Calculated properties

pristine (10-10) face of GaN, ordered monolayer of the amine C10H6F17N (R-NH2 → RNH2*, R = 1H,1H,2H,2H-perfluorodecyl), coverage 3.04 molecules nm⁻², 1 per surface cell by rev-vdW-DF2 (remark: this kind of calculation missed its lab check; protons moved, so the layer isn't quite the equation's product) => monolayer thickness (from the uncoated surface's top atom to the molecules', not counting H) 12.3 Å
adsorbate-free anatase TiO2(101), ordered monolayer of the phosphonic acid C12H24F3O3P (R-PO(OH)2 → RPO3H* + H*, R = 12,12,12-trifluorododecyl, H* on a surface anion), coverage 3.88 molecules nm⁻², 3 per surface cell by rev-vdW-DF2 (remark: this kind of calculation missed its lab check; protons moved, so the layer isn't quite the equation's product) => monolayer thickness (from the uncoated surface's top atom to the molecules', not counting H) 14.5 Å
clean rutile GeO2(110), ordered monolayer of the alcohol C8H18O (R-OH → RO* + H*, R = octyl, H* on a surface anion), coverage 3.74 molecules nm⁻², 2 per surface cell by rev-vdW-DF2 (remark: this kind of calculation missed its lab check; sensitive to the slab's thickness; protons moved, so the layer isn't quite the equation's product) => monolayer thickness (from the uncoated surface's top atom to the molecules', not counting H) 7.9 Å
clean Re(0001), ordered monolayer of the carboxylic acid C13H26O2 (R-COOH → RCOO* + ½ H2, R = dodecyl), coverage 4.36 molecules nm⁻², 2 per surface cell by rev-vdW-DF2 (remark: this kind of calculation missed its lab check) => monolayer thickness (from the uncoated surface's top atom to the molecules', not counting H) 14.4 Å
clean Pt(111), ordered monolayer of the carboxylic acid C13H23F3O2 (R-COOH → RCOO* + ½ H2, R = 12,12,12-trifluorododecyl), coverage 5 molecules nm⁻², 1 per surface cell by rev-vdW-DF2 (remark: this kind of calculation missed its lab check) => monolayer thickness (from the uncoated surface's top atom to the molecules', not counting H) 17.3 Å
bare (001) surface of the monoclinic polymorph of HfO2, ordered monolayer of the carboxylic acid C7HF5O2 (R-COOH → RCOO* + H*, R = pentafluorophenyl, H* on a surface anion), coverage 1.9 molecules nm⁻², 1 per surface cell by rev-vdW-DF2 (remark: this kind of calculation missed its lab check; the reference surface relaxed to a lower form) => monolayer thickness (from the uncoated surface's top atom to the molecules', not counting H) 5.0 Å
pristine (110) face of RuAl, ordered monolayer of the thiol C12H26S (R-SH → RS* + ½ H2, R = dodecyl), coverage 3.19 molecules nm⁻², 2 per surface cell by rev-vdW-DF2 (remark: this kind of calculation missed its lab check; r2SCAN+rVV10's magnetism here may be an artefact) => monolayer thickness (from the uncoated surface's top atom to the molecules', not counting H) 10.8 Å